Simulation summary

Co solute at the Σ3 (112)[11̄0] STGB in fcc Cu, most favorable segregation site, 1 solute per 0.63 nm²; DFT (r2SCAN); nearest Cu neighbor distance of the Co solute: 2.47 Å; Bader charge of the Co solute: 0.22 e; magnetic moment of the Co solute (Hirshfeld): 1.86 μ_B; Voronoi atomic volume of segregated Co: 12.0 Å3